Calculated properties

HSE06+SOC predicts that Ba3Sn2 (space group P43212) has an intrinsic σ/τ at 300 K of 4.8e-06 ×10¹⁸ per Ω m s.
HSE06+SOC gives Ge4Se3S (space group P-1) a σ/τ in the direction of maximum conductivity at zero doping and T = 600 K of 1.9e-05 ×10¹⁸ per Ω m s, a σ/τ (no doping, second principal direction, T = 600 K) of 8.8e-06 ×10¹⁸ per Ω m s and a lowest principal conductivity over scattering time at 600 K without doping of 6.3e-06 ×10¹⁸ per Ω m s.